First-principles data

r2SCAN meta-GGA predicts that Ti2TcGa (space group P4/mmm) has a volume of 15 Å³ per atom. HSE06 hybrid DFT gives RbCeZnSe3 (space group Cmcm) a calculated least direct gap of 3.06 eV. r2SCAN+rVV10 predicts that C9H16O (space group P3_1) has a mean electron effective mass of 4.00 electron masses. r2SCAN+rVV10 gives Y4AuTeSe2 (space group P2/m) an elastic constant (C44) of 54.5 GPa, an elastic constant (C55) of 54.8 GPa, an elastic constant (C66) of 34.3 GPa, an elastic constant (C15) of -19.0 GPa, an elastic constant (C25) of 25.3 GPa and an elastic constant (C35) of -1.8 GPa. r2SCAN meta-GGA predicts that Sr2Pd3Ga4Ge (space group P-4m2) has a resistivity times mean free path along worst axis of 55.5 ×10⁻¹⁶ Ω m². r2SCAN meta-GGA gives chalcopyrite NaPN2 (space group I-42d) a bulk modulus of 143 GPa. r2SCAN+rVV10 gives C4H13GaN2 (space group P-1) a mean electron effective mass of 0.71 electron masses. r2SCAN meta-GGA gives Ca3Mg2In (space group Cmmm) (remark: metallic, and in good metals electrons carry most of the heat) a bulk over shear modulus of 1.62, a longitudinal sound speed of 4.57 km/s, a transverse sound speed of 2.66 km/s, a mean sound speed of 2.95 km/s, a Debye temperature of 282 K and a minimum lattice thermal conductivity of 0.57 W/(m K). HSE06 hybrid DFT predicts that Sr3Co2TiO9 (space group C2) has a sizes of the largest moments within atomic spheres (Co) of 2.46 μB and a sizes of the largest moments within atomic spheres (O) of 0.17 μB. r2SCAN meta-GGA predicts that La2NiGaSi2 (space group Imm2) has a formation energy of -0.8 eV per atom. r2SCAN meta-GGA gives La5ScMg2 (space group I4/mmm) a plasma frequency of 2.55 eV, a rms Fermi velocity of 2.67 ×10⁵ m/s, a resistivity times mean free path of 22.7 ×10⁻¹⁶ Ω m², a lowest plasma frequency of 2.32 eV, a highest plasma frequency of 2.65 eV and a resistivity times mean free path along best axis of 21.8 ×10⁻¹⁶ Ω m². r2SCAN meta-GGA predicts that LaNiGeSi2 (space group I4mm) has a permittivity at 633 nm (ε1) of 2.2 and a permittivity at 633 nm (ε2) of 26.